Zinc substituting for aluminum (site 1 of 4) in Al7PSb6 (space group I-4m2, No. 119) (1 in every 14 substituted) was studied in HSE, where its computed widest gap near the Fermi level equals 1.040 eV and its computed gap between filled and empty levels equals 0.000 eV.